Computed values

Formula & Space group & Functional & Result \\
\hline
InPdGe & F-43m, #216 & DFT-r2SCAN & absorptive part of the interband relative permittivity at 3 eV 10; absorptive part of the interband relative permittivity at 5 eV 5.4 \\
InZnY$_2$ & Fm-3m, #225 & DFT-r2SCAN & absorptive part of the interband relative permittivity at 3 eV 15; absorptive part of the interband relative permittivity at 5 eV 5.1 \\
Bi$_5$HfY$_3$ & P6$_3$/mcm, #193 & r2SCAN+rVV10 & absorptive part of the interband relative permittivity at 0.5 eV 22; absorptive part of the interband relative permittivity at 0.75 eV 30; absorptive part of the interband relative permittivity at 1 eV 28; absorptive part of the interband relative permittivity at 1.25 eV 23; absorptive part of the interband relative permittivity at 1.5 eV 27; absorptive part of the interband relative permittivity at 2 eV 26 \\
La$_2$SiP & Cmcm, #63 & r2SCAN+rVV10 & absorptive part of the interband relative permittivity at 0.5 eV 16; absorptive part of the interband relative permittivity at 0.75 eV 13; absorptive part of the interband relative permittivity at 1 eV 13; absorptive part of the interband relative permittivity at 1.25 eV 17; absorptive part of the interband relative permittivity at 1.5 eV 13; absorptive part of the interband relative permittivity at 2 eV 11 \\
Ni2FeAl & I4/mmm & DFT-r2SCAN & absorptive part of the interband relative permittivity at 0.5 eV 25; absorptive part of the interband relative permittivity at 0.75 eV 16; absorptive part of the interband relative permittivity at 1 eV 10; absorptive part of the interband relative permittivity at 1.25 eV 8.3; absorptive part of the interband relative permittivity at 1.5 eV 8.8; absorptive part of the interband relative permittivity at 2 eV 17 \\
Ca2MgAg3 & P63/mmc & DFT-r2SCAN & absorptive part of the interband relative permittivity at 0.5 eV 126; absorptive part of the interband relative permittivity at 0.75 eV 57; absorptive part of the interband relative permittivity at 1 eV 29; absorptive part of the interband relative permittivity at 1.25 eV 17; absorptive part of the interband relative permittivity at 1.5 eV 13; absorptive part of the interband relative permittivity at 2 eV 5.0 \\
Ga$_2$CuY & Cmcm, #63 & DFT-r2SCAN & absorptive part of the interband relative permittivity at 0.5 eV 19; absorptive part of the interband relative permittivity at 0.75 eV 20; absorptive part of the interband relative permittivity at 1 eV 36; absorptive part of the interband relative permittivity at 1.25 eV 28; absorptive part of the interband relative permittivity at 1.5 eV 24; absorptive part of the interband relative permittivity at 2 eV 25 \\
Al$_4$Cu$_3$PtCa$_2$ & P-4m2, #115 & DFT-r2SCAN & absorptive part of the interband relative permittivity at 3 eV 4.9; absorptive part of the interband relative permittivity at 5 eV 5.5 \\
ZnRh$_2$Y$_4$ & P4/mmm, #123 & DFT-r2SCAN & absorptive part of the interband relative permittivity at 0.5 eV 41; absorptive part of the interband relative permittivity at 0.75 eV 33; absorptive part of the interband relative permittivity at 1 eV 34; absorptive part of the interband relative permittivity at 1.25 eV 33; absorptive part of the interband relative permittivity at 1.5 eV 19; absorptive part of the interband relative permittivity at 2 eV 9.5 \\
Y$_4$SbTe$_3$ & I4/mmm, #139 & r2SCAN+rVV10 & absorptive part of the interband relative permittivity at 3 eV 5.5; absorptive part of the interband relative permittivity at 5 eV 9.9 \\
Sn$_2$Cu$_2$Th & P4/nmm, #129 & DFT-r2SCAN & absorptive part of the interband relative permittivity at 3 eV 16; absorptive part of the interband relative permittivity at 5 eV 11 \\
Hf$_6$P$_2$S & C2/m, #12 & DFT-r2SCAN & absorptive part of the interband relative permittivity at 0.5 eV 40; absorptive part of the interband relative permittivity at 0.75 eV 39; absorptive part of the interband relative permittivity at 1 eV 34; absorptive part of the interband relative permittivity at 1.25 eV 31; absorptive part of the interband relative permittivity at 1.5 eV 28; absorptive part of the interband relative permittivity at 2 eV 19 \\
Ga$_3$CuRh$_4$ & Pmmm, #47 & DFT-r2SCAN & absorptive part of the interband relative permittivity at 3 eV 13; absorptive part of the interband relative permittivity at 5 eV 5.1 \\
Sr2Zn5Sn3 & Ibam & DFT-r2SCAN & absorptive part of the interband relative permittivity at 3 eV 19; absorptive part of the interband relative permittivity at 5 eV 5.1 \\
In$_7$Ca & Fm-3m, #225 & DFT-r2SCAN & absorptive part of the interband relative permittivity at 3 eV 4.7; absorptive part of the interband relative permittivity at 5 eV 2.4 \\
In$_3$Pt$_{12}$Zr & P4/mmm, #123 & DFT-r2SCAN & absorptive part of the interband relative permittivity at 0.5 eV 49; absorptive part of the interband relative permittivity at 0.75 eV 40; absorptive part of the interband relative permittivity at 1 eV 30; absorptive part of the interband relative permittivity at 1.25 eV 25; absorptive part of the interband relative permittivity at 1.5 eV 31; absorptive part of the interband relative permittivity at 2 eV 39 \\
TaY$_2$B$_6$ & P6/mmm, #191 & DFT-r2SCAN & absorptive part of the interband relative permittivity at 3 eV 12; absorptive part of the interband relative permittivity at 5 eV 7.8 \\
HfCu2P2 & P-3m1 & DFT-r2SCAN & absorptive part of the interband relative permittivity at 3 eV 18; absorptive part of the interband relative permittivity at 5 eV 9.6 \\
Ca8Rh3Ag2 & Cmmm & DFT-r2SCAN & absorptive part of the interband relative permittivity at 3 eV 5.6; absorptive part of the interband relative permittivity at 5 eV 4.6 \\
Al$_2$Pd$_4$YLa & P-6m2, #187 & DFT-r2SCAN & absorptive part of the interband relative permittivity at 3 eV 9.8; absorptive part of the interband relative permittivity at 5 eV 7.2 \\
ZnAuNi & P2$_1$/m, #11 & DFT-r2SCAN & absorptive part of the interband relative permittivity at 3 eV 11; absorptive part of the interband relative permittivity at 5 eV 6.9 \\
Pd$_5$Sc & P-62m, #189 & DFT-r2SCAN & absorptive part of the interband relative permittivity at 3 eV 13; absorptive part of the interband relative permittivity at 5 eV 7.4 \\
Cu$_2$Pd$_8$Sb & C2/m, #12 & DFT-r2SCAN & absorptive part of the interband relative permittivity at 3 eV 11; absorptive part of the interband relative permittivity at 5 eV 5.5 \\
TiNb2 & I4/mmm & DFT-r2SCAN & absorptive part of the interband relative permittivity at 0.5 eV 118; absorptive part of the interband relative permittivity at 0.75 eV 49; absorptive part of the interband relative permittivity at 1 eV 54; absorptive part of the interband relative permittivity at 1.25 eV 32; absorptive part of the interband relative permittivity at 1.5 eV 21; absorptive part of the interband relative permittivity at 2 eV 16 \\
Hf2TcRu & Fm-3m & DFT-r2SCAN & absorptive part of the interband relative permittivity at 3 eV 21; absorptive part of the interband relative permittivity at 5 eV 14 \\
AuAgF$_2$ & R-3m, #166 & DFT-r2SCAN & absorptive part of the interband relative permittivity at 3 eV 3.1; absorptive part of the interband relative permittivity at 5 eV 3.6 \\
Rh$_4$ScCa$_2$As$_3$ & P-4m2, #115 & DFT-r2SCAN & absorptive part of the interband relative permittivity at 3 eV 14; absorptive part of the interband relative permittivity at 5 eV 7.0 \\
Pd$_2$NiCoAs$_2$ & Ibam, #72 & DFT-r2SCAN & absorptive part of the interband relative permittivity at 3 eV 15; absorptive part of the interband relative permittivity at 5 eV 5.3 \\
AgS & Cmcm, #63 & DFT-r2SCAN & absorptive part of the interband relative permittivity at 0.5 eV 18; absorptive part of the interband relative permittivity at 0.75 eV 3.8; absorptive part of the interband relative permittivity at 1 eV 0.97; absorptive part of the interband relative permittivity at 1.25 eV 0.48; absorptive part of the interband relative permittivity at 1.5 eV 0.70; absorptive part of the interband relative permittivity at 2 eV 3.9 \\
RuLa$_3$C$_4$ & C2/m, #12 & DFT-r2SCAN & absorptive part of the interband relative permittivity at 0.5 eV 45; absorptive part of the interband relative permittivity at 0.75 eV 35; absorptive part of the interband relative permittivity at 1 eV 36; absorptive part of the interband relative permittivity at 1.25 eV 29; absorptive part of the interband relative permittivity at 1.5 eV 18; absorptive part of the interband relative permittivity at 2 eV 14 \\
CaPdZn & C2/m & DFT-r2SCAN & absorptive part of the interband relative permittivity at 0.5 eV 50; absorptive part of the interband relative permittivity at 0.75 eV 39; absorptive part of the interband relative permittivity at 1 eV 28; absorptive part of the interband relative permittivity at 1.25 eV 20; absorptive part of the interband relative permittivity at 1.5 eV 17; absorptive part of the interband relative permittivity at 2 eV 15 \\
PtPd$_3$Hf$_2$ & P4mm, #99 & DFT-r2SCAN & absorptive part of the interband relative permittivity at 0.5 eV 29; absorptive part of the interband relative permittivity at 0.75 eV 29; absorptive part of the interband relative permittivity at 1 eV 24; absorptive part of the interband relative permittivity at 1.25 eV 16; absorptive part of the interband relative permittivity at 1.5 eV 12; absorptive part of the interband relative permittivity at 2 eV 9.9 \\